First-principles data

[transition-state theory on r2SCAN+rVV10] clean (0001) facet of Ru, reaction MoCl5 → MoCl5* (between the inhibitors) at a full inhibitor layer of butanethiol (bound by BuSH → C4H9S* + ½ H2; 5.7 per nm²), less one molecule per cell,, in-plane cell area 1.57 nm², pressure of the gas 10 Pa (remark: not checked against measurements; from a constrained structure, not a true saddle; the adsorbed precursor is ionized, so this holds only at about one per cell; the inhibitors move aside, over an unknown barrier; the top may be a constrained point on the way into the layer; with estimated vibrations): log10 of the net turnover frequency in s⁻¹ at 250 °C, neglecting competing reactions = 4.1, log10 of the net turnover frequency in s⁻¹ at 400 °C, neglecting competing reactions = 4.1, log10 of the net turnover frequency in s⁻¹ at 550 °C, neglecting competing reactions = 4.0
[transition-state theory on r2SCAN+rVV10] NH2/NH-terminated amorphous Si3N4 (4.3 NH2/nm², 4.3 NH/nm²), reaction Ru(tmm)(CO)3 → Ru(tmm)(CO)2* + CO (Ru(tmm)(CO)3 = tricarbonyl(trimethylenemethane)ruthenium) at a full inhibitor layer of butanoic acid (bound by nPrCOOH + NH2* → C4H7O2* + NH3; 4.3 per nm²), less one molecule per cell,, in-plane cell area 1.16 nm², pressure of the gas 10 Pa (remark: not checked against measurements; its edge-sharing tetrahedra may be unusually reactive; one patch of a glass that a learned potential made; the slab has a lower form; with estimated vibrations): log10 of the net turnover frequency in s⁻¹ at 150 °C, neglecting competing reactions = -19.7, log10 of the net turnover frequency in s⁻¹ at 250 °C, neglecting competing reactions = -16.0, log10 of the net turnover frequency in s⁻¹ at 350 °C, neglecting competing reactions = -13.5